Simulation summary

We ran DFT-r2SCAN on cubic LiRuGa2 in #225 (after r2SCAN structural relaxation) and found that its mean Fermi velocity is 8.07 ×10⁵ m/s. When orthorhombic TiPtSi in #62 (at the r2SCAN equilibrium geometry, lattice constants ordered b < a < c) is calculated with r2SCAN with spin–orbit coupling, the mean Fermi velocity is 2.20 ×10⁵ m/s. When tetragonal tetrapalladium sulfide (Pd4S) in #114 (after r2SCAN structural relaxation) is calculated with DFT-r2SCAN, the mean Fermi velocity is 3.05 ×10⁵ m/s. We ran r2SCAN with spin–orbit coupling on orthorhombic Pd5Al3 in #55 (structure optimized with r2SCAN, axes chosen so that b > a > c) and found that its mean Fermi velocity is 5.19 ×10⁵ m/s.